First-principles data

Formula & Symmetry & Functional & Average distance from N to its 4 nearest neighbors [Å] \\
\hline
triclinic Ga$_3$PN$_2$ & P$\bar{1}$, no. 2 & DFT-PBEsol & 1.919 \\